Computed values

SrPbSe2 in P4/mmm, (110) face, 12.3 Å film; BLYP (remark: doubtful: it includes the strain energy of another functional's geometry); specific surface energy: 0.12 J/m2
In2Te in C2/m, (110) surface, 8.2 Å film; PBEsol; specific surface energy: 0.26 J/m2
CuSn4 in P4/nbm, (101) face, 6.4 Å film; PBEsol; specific surface energy: 0.53 J/m2
RuIr in P-3m1, (10-10) face, 4.7 Å film; r2SCAN; specific surface energy: 2.76 J/m2
BaCaO2 in Pnma, (010) face, 7.3 Å film; PBEsol; specific surface energy: 0.86 J/m2
Y4PtZn2Al in R-3m, (11-20) face, 12.4 Å film; r2SCAN; specific surface energy: 1.13 J/m2
TiNiCu2 in P4/nmm, (001) face, 10.4 Å film; r2SCAN; specific surface energy: 2.26 J/m2
Zr3Pt2PdZn3 in P-62m, (10-10) face, 18.6 Å film; MACE-MPA-0 (machine-learned potential); specific surface energy: 1.78 J/m2
SnGeTe2 in Cm, (010) face, 6.4 Å film; HSE06 (remark: doubtful: it includes the strain energy of another functional's geometry); specific surface energy: 0.31 J/m2
InSnBr3 in R-3, (11-20) face, 7.8 Å film; MACE-MPA-0 (machine-learned potential); specific surface energy: 0.09 J/m2
ScCo6Ge6 in P6/mmm, (10-11) surface, 3.8 Å film; LDA (remark: doubtful: it includes the strain energy of another functional's geometry); specific surface energy: 1.81 J/m2
Cs2MoOBr5 in I4mm, (100) face, 3.7 Å film; r2SCAN; specific surface energy: 0.13 J/m2
Ca4PdIn in C2/c, (100) face, 8.5 Å film; PBEsol; specific surface energy: 0.64 J/m2
BaNiGe in Pnma, (100) face, 8.8 Å film; optB88-vdW (remark: doubtful: it includes the strain energy of another functional's geometry); specific surface energy: 0.86 J/m2
V7Mo2 in C2/m, (100) surface, 9.0 Å film; r2SCAN; specific surface energy: 3.05 J/m2
plutonium (Pu) in Fddd, (010) face, 12.4 Å film; r2SCAN+SOC (remark: doubtful: it includes the strain energy of another functional's geometry); specific surface energy: 1.92 J/m2
Fe2Ni3Cu in P4/mmm, (110) face, 7.0 Å film; HSE06 (remark: doubtful: it includes the strain energy of another functional's geometry); specific surface energy: 1.74 J/m2
TiTaMo2 in Cmcm, (001) face, 6.7 Å film; r2SCAN; specific surface energy: 2.56 J/m2
SrCoSi in P4/nmm, (100) surface, 3.9 Å film; LDA (remark: doubtful: it includes the strain energy of another functional's geometry); specific surface energy: 1.19 J/m2
MgSc2Hf in P4/mmm, (110) face, 6.8 Å film; HSE06 (remark: doubtful: it includes the strain energy of another functional's geometry); specific surface energy: 1.35 J/m2
Ta2VO6 in C2/m, (010) face, 5.6 Å film; HSE06; specific surface energy: 1.14 J/m2
CoGa2Al6 in Immm, (001) face, 6.2 Å film; LDA (remark: doubtful: it includes the strain energy of another functional's geometry); specific surface energy: 1.06 J/m2
Ge3SiC4 in Cm, (010) surface, 9.8 Å film; LDA (remark: doubtful: it includes the strain energy of another functional's geometry); specific surface energy: 1.10 J/m2
Co3Ni in Pmmn, (100) face, 7.9 Å film; HSE06 (remark: doubtful: it includes the strain energy of another functional's geometry); specific surface energy: 1.58 J/m2